First-principles data

r2SCAN predicts that orthorhombic Ta6O [Fddd] has a ΔE_f of -0.62 eV/atom. r2SCAN gives cubic Ta2O3N [Pn-3m] a density ρ of 11.52 g/cc, a formation energy ΔE_cp relative to the most competing phases of 397 meV per atom, an E_coh of 7.05 eV/atom and a total DOS at the Fermi energy of 0.51 per eV per atom. HSE06 gives rhombohedral BiLiSe2 [R-3m] a total magnetic moment per atom of 0.00 μ_B/atom. HSE06 predicts that rhombohedral lutetium scandate [R-3] has a frequency of the most intense IR-active phonon with the HSE06 hybrid functional of 310 cm^-1, a HSE06 integrated intensity of the strongest infrared band of 1879 km/mol per formula unit, a volume-normalised total infrared band strength at the HSE06 level of 74.58 km/mol per Å³, a relative contribution of the most intense peak to the total infrared intensity at the HSE06 level of 40 % and a HSE06 maximum zone-center phonon frequency without the non-analytical term correction of 635 cm^-1. r2SCAN predicts that L10 FePd [P4/mmm] has a density ρ of 9.84 g/cc, a formation energy ΔE_cp relative to the most competing phases of 8 meV per atom, an E_coh of 4.50 eV/atom and a total DOS at the Fermi energy of 0.61 per eV per atom. r2SCAN+rVV10 predicts that a cubic BiLa3Se3(1 0 0) slab [Pm-3m] (remark: may be polar) has a γ_surf of 0.51 J m⁻². r2SCAN+U predicts that orthorhombic PtMn3O6 [Cmmm] has a compression modulus of 182 GPa. r2SCAN+rVV10 gives tetragonal In2CuLiTe4 [I-4] a theoretical VBM–CBM gap of 1.05 eV. PBEsol gives an orthorhombic Pd3S(2 0 1) slab [Cmcm] (remark: perhaps lowered by a distortion) a γ_surf of 1.26 J m⁻². r2SCAN predicts that orthorhombic NiCu3O6 [Cmmm] (remark: the magnetic order is undecided) has a total magnetic moment per atom of 0.22 μ_B/atom. r2SCAN+rVV10 predicts that orthorhombic CdTlRbSe3 [Cmcm] has a theoretical VBM–CBM gap of 0.37 eV. PBE0 predicts that orthorhombic cesium tantalate [Pbcm] has a ΔE_f of -2.56 eV/atom. r2SCAN gives a monoclinic NbAlNa2O5(0 1 1) slab [Cc] a γ_surf of 1.03 J m⁻². r2SCAN+rVV10 gives trigonal Bi7Te [P-3m1] a width of the photon-energy interval showing hyperbolic behaviour of 0.00 eV, a chroma C* of 3, a L* colour parameter of 90, a CIELAB red–green component of -1, a b* component in CIE L*a*b* color space of -2 and a minimum principal-axis plasma energy ħω_p,min of 1.20 eV. optB86b-vdW predicts that tetragonal lead(II) sulfide [P4/ncc] has a density ρ of 7.46 g/cc and a formation energy ΔE_cp relative to the most competing phases of 46 meV per atom. In the lab, PbS (galena, Fm-3m) shows a density of 7.58 g/cm³ (specific gravity). derived from displacements and Berry phases for the dielectric response (r2SCAN+U) gives CrWO5 [P4/n] a wavenumber of the lowest infrared-active vibration of 178 cm^-1. HSE06 with spin-orbit coupling where it matters gives trigonal PtCaTe2Cl2 [P-3m1] a m_e* of 0.54 m₀. Boltzmann equation in PET-MAD, on a structure that the potential relaxed and DFT didn't gives monoclinic sodium orthoborate [P21/c] (temperature: 300) a ratio of coherences' conductivity κ_C to total lattice thermal conductivity at room temperature (Boltzmann equation, machine-learned force field) of 37.00 %, a Γ_4ph/Γ_total of heat-carrying modes (300 K, BTE, ML potential) of 16.0 %, a phonon mean free path at which the normalized cumulative κ_L reaches 0.5 (BTE with an MLFF, T = 300 K) of 5.3 nm, a κ_lat (a axis, 300 K, MLIP-BTE) of 2.05 W/m·K, a lattice thermal conductivity κ_b at room temperature from BTE calculations with an ML potential of 1.68 W/m·K and a κ_L,c(300 K) from MLIP + phonon BTE of 1.91 W/m·K. r2SCAN+rVV10 gives triclinic Sn3Ca9Si4O16I8 [P1] a shear modulus of 17 GPa and a tensile modulus of 45 GPa. r2SCAN, from the optical spectrum gives orthorhombic Y5Si2Sb2 [Cmce] an ω_p,intra of 1.95 eV. HSE06 gives orthorhombic indium gallium zinc oxide [Imma] (carriers: electrons) a minimum eigenvalue of the electron effective mass tensor at the HSE06 level of 0.25 m₀, a HSE06 conduction-band effective mass in the heavy-mass direction of 0.27 m₀, an assured DOS mass m_d* for electrons from HSE06 of 0.25 m₀, an n-type Fermi surface complexity factor N_v*K* from HSE06 of 1, an assured HSE06 conduction-band complexity factor of 1 and a smallest HSE06 direct gap between the first and second conduction bands near the band edge (up to 5 eV) of 3.71 eV. Boltzmann equation in PET-MAD, on a structure that the potential relaxed and DFT didn't predicts that monoclinic Zn3P2O8 [P21/c] (temperature: 300) has a ratio of coherences' conductivity κ_C to total lattice thermal conductivity at room temperature (Boltzmann equation, machine-learned force field) of 21.11 %, a Γ_4ph/Γ_total of heat-carrying modes (300 K, BTE, ML potential) of 9.1 %, a phonon mean free path at which the normalized cumulative κ_L reaches 0.5 (BTE with an MLFF, T = 300 K) of 12.1 nm, a κ_lat (a axis, 300 K, MLIP-BTE) of 2.35 W/m·K, a lattice thermal conductivity κ_b at room temperature from BTE calculations with an ML potential of 2.19 W/m·K and a κ_L,c(300 K) from MLIP + phonon BTE of 2.07 W/m·K. r2SCAN+rVV10 predicts that rhombohedral Ge3SiTe6 [R3] (temperature: 300) has a κ_L,c(300 K) from DFT (r2SCAN) + phonon BTE of 0.35 W/m·K. r2SCAN with independent particles and HSE06's gap predicts that Cu3PO4 [P-3m1] has a polarization anisotropy of the absorption onset of 0.22 eV, a high-frequency dielectric constant ε_∞ in the independent-particle approximation of 4.47, a maximum theoretical power conversion efficiency (PCE) of a solar absorber layer 500 nm thick of 10.3 % and a linear absorption coefficient at a wavelength of 589 nm of 0.00 per μm.